Computed values

At the HSE06 hybrid DFT level, Zr₂RuCo₃ in R3̄m (remark: doubtful: the cells may be in different spin or electronic states, so their differences needn't come from the stated change; without LO-TO splitting) shows a top optical phonon of 309 cm⁻¹.

At the r2SCAN meta-GGA level, GeSi5C6 in Pmm2 shows a density of 3.728 g/cm³, a mean distance to the nearest neighbour of 1.890 Å, a lattice constant a of 3.105 Å, a lattice constant b of 9.318 Å, a lattice constant c of 4.390 Å and a mean distance from the Ge site to its 4 nearest neighbours of 1.961 Å.

At the HSE06 hybrid DFT level, Mg₃HgS₂Se₂ in R3m shows a calculated smallest direct gap of 2.129 eV.

At the r²SCAN+D3(BJ) level, TlSiS₃ in P3̄1m (under biaxial strain of +1.5% in the (0001) plane) shows a lattice constant a of 6.416 Å, a lattice constant c of 6.498 Å, a density of 4.711 g/cm³, a mean distance to the nearest neighbour of 2.264 Å, a shortest distance from Si to its first shell of neighbours of 2.134 Å and a longest distance from Si to its first shell of neighbours of 2.295 Å.

At the DFT-LDA level, KLaSn₂O₆ in Imm2 shows a hole mass (harmonic mean over directions) of 1.763 m_e.

At the PET-OMat-S (machine-learned potential) level, LaIr₃Rh₂ in P6/mmm (remark: without LO-TO splitting) shows a top optical phonon of 211 cm⁻¹.

At the EAM (force field) level, MoCo₂ in Fd3̄m (remark: without LO-TO splitting) shows a top optical phonon of 419 cm⁻¹.

At the vdW-DF-cx level, CdHg4SSeTe3 in Cm shows an energy of mixing from Cd5SSeTe3 and Hg5SSeTe3 in the Cm structure of -11.62 meV/atom.

At the r2SCAN meta-GGA level, BaSrCd₄N₄ in C2/m shows a mean distance from Sr to its 6 nearest neighbours of 2.791 Å and a mean distance from Ba to its 6 nearest neighbours of 2.822 Å.

At the DFT-LDA level, VPb2I6 in C2/m (on the lattice of VSn2I6) shows a net moment of 0.33 μB per atom.

At the HSE06 hybrid DFT level, wurtzite AlN in P6₃mc (sheared by +2.25% between the [0001] and [112̄0] axes) shows a calculated smallest direct gap of 5.590 eV. Experimentally, unstrained AlN (wurtzite, P63mc) has a band gap of 6.1 eV (0 K).

According to OFR2, Ba₂MgCrO₆ in Fm3̄m (remark: doubtful) has a hole mass (harmonic mean over directions) of 2.174 m_e.

At the r2SCAN meta-GGA level, Nb₇Au in P4/mmm (16 GPa) shows a density of states within about 0.2 eV of the Fermi level of 0.801 states/eV per atom.

At the DFT (PBEsol) level, NiRhF₆ in R3̄ (remark: without LO-TO splitting) shows a top optical phonon of 559 cm⁻¹.

At the HSE06 hybrid DFT level, Li₂Ag₂TiS₄ in C222 (remark: doubtful) shows a mean electron mass of 0.79 electron masses.

At the DFT (PBEsol) level, TlK4CuO2S in P4/mmm shows a shear modulus (Hill average) of 11.26 GPa, a Young's modulus (Hill average) of 29.92 GPa, an elastic constant C11 of 49.78 GPa, an elastic constant C12 of 6.50 GPa and an elastic constant C13 of 21.53 GPa.

According to r2SCAN meta-GGA, wurtzite MgTe in P63mc (+1.5% shear strain between [11-20] and [1-100]) (remark: without LO-TO splitting) has a top optical phonon of 265 cm⁻¹.

At the HSE06 hybrid DFT level, Sn₂P₂Te₅ in P3̄m1 shows a calculated smallest direct gap of 0.196 eV.

According to HSE06 hybrid DFT, Mg2B3 in C2/m (remark: doubtful: it relaxed to a cell whose proportions differ from the given one's by over 8%) has a density of states within about 0.4 eV of the Fermi level of 0.261 states/eV per atom and a highest zone-centre vibration of the computed cell of 1364 cm⁻¹.

At the DFT (PBEsol) level, Sc₂NbAlC in P4/mmm shows a volume of 16.7 Å³ per atom.

At the DFT (PBEsol) level, CdZn₃Hg₂S₅Se in Cm (fixed MgZn₃Hg₂S₅Se cell) (remark: without LO-TO splitting) shows a top optical phonon of 324 cm⁻¹.

At the r2SCAN meta-GGA level, InCuSnS3 in P21/m shows a bulk modulus of 44 GPa.

According to r2SCAN meta-GGA, AlBN₂ in Pmn2₁ (remark: without LO-TO splitting) has a top optical phonon of 997 cm⁻¹.

According to r²SCAN+D4+SOC, Rb₂CaThO₄ in P2/m (under biaxial strain of +3.6% in the (010) plane) has a volume of 19.3 Å³ per atom.